Simulation summary

| Crystal | Space group | Case | Theory | Remark | Substitutional energy [eV] |
|---|---|---|---|---|---|
| GaAl6NP6 | Cm | substitutional magnesium on the aluminum site (site 2 of 6), 1 in 18 | r2SCAN | doubtful | 1.39 |